Formula	Space group	Case	Functional	Closest S-W contact [angstrom]	S offset from the nearest ideal W position [angstrom]
W (tungsten)	Im-3m, #229	S_i, S at its preferred site, with 6 W in its coordination shell	DFT (r2SCAN)	2.12	1.59